| Crystal | Symmetry | Case | Theory | Result |
|---|---|---|---|---|
| Zr3Ru4Sb(0001) surface | R-3m | terminated by half a layer of Sb over Ru | r²SCAN | shift of the outer Sb atoms toward the vacuum, relative to the slab midplane -0.15 Å |
| BiRu2O6(10-12) surface | P-31m | terminated by O over Ru | r²SCAN | shift of the outer O atoms toward the vacuum, relative to the slab midplane 0.03 Å |
| Zn3BeSe4(001) surface | I-42m | terminated by half a layer of Zn over 2 Se | r²SCAN | shift of the outer Zn atoms toward the vacuum, relative to the slab midplane -1.16 Å |
| CrN(011) surface | Immm | terminated by half a layer of Cr over N | r²SCAN | shift of the outer Cr atoms toward the vacuum, relative to the slab midplane -0.33 Å |
| C16H12N2O5Pb | C2/c | (010) surface, ending in 2 O over 2 H | r2SCAN+rVV10 | shift of the outer O atoms toward the vacuum, relative to the slab midplane -0.41 Å |
| BiOS(101) surface | I4/mmm | terminated by Bi over O | r2SCAN+rVV10 | shift of the outer Bi atoms toward the vacuum, relative to the slab midplane -0.21 Å |
| Ca3GeN | Pm-3m | (110) surface, ending in half a plane of Ca over CaGeN | r²SCAN | shift of the outer Ca atoms toward the vacuum, relative to the slab midplane -0.46 Å |
| La3HfBi5(11-20) surface | P63/mcm | terminated by Bi over 2 La | r2SCAN+rVV10 | shift of the outer Bi atoms toward the vacuum, relative to the slab midplane -0.07 Å |
| scrutinyite-type SnO2(110) surface | - | terminated by O over Sn | r²SCAN | shift of the outer O atoms toward the vacuum, relative to the slab midplane -0.01 Å |
| MgMo2O7(001) surface | P21/c | terminated by O over half a layer of O and Mo | r²SCAN | shift of the outer O atoms toward the vacuum, relative to the slab midplane 0.04 Å |
| Fe5Ni7(31-2) surface | C2/m | terminated by Fe5Ni7 over Fe5Ni7 | r²SCAN | shift of the outer Fe atoms toward the vacuum, relative to the slab midplane -0.04 Å; shift of the outer Ni atoms toward the vacuum, relative to the slab midplane -0.02 Å |
| La3Ir2(10-11) surface | R-3 | terminated by Ir over La and La | r²SCAN | shift of the outer Ir atoms toward the vacuum, relative to the slab midplane -0.28 Å |
| Pd2Si(001) surface | P4/nmm | terminated by Pd over Si | r²SCAN | shift of the outer Pd atoms toward the vacuum, relative to the slab midplane -0.18 Å |
| Hf2ZrN4 | Cmcm | (001) surface, ending in half a plane of ZrN over N | r²SCAN | shift of the outer N atoms toward the vacuum, relative to the slab midplane 0.02 Å; shift of the outer Zr atoms toward the vacuum, relative to the slab midplane -0.46 Å |
| CaNb(PO4)2(001) surface | C2/m | terminated by half a layer of Ca over O | r²SCAN | shift of the outer Ca atoms toward the vacuum, relative to the slab midplane -0.35 Å |
| auricupride (Cu3Au) | - | (111)-oriented surface, terminated by Cu3Au over Cu3Au | r²SCAN | shift of the outer Au atoms toward the vacuum, relative to the slab midplane 0.04 Å; shift of the outer Cu atoms toward the vacuum, relative to the slab midplane -0.06 Å |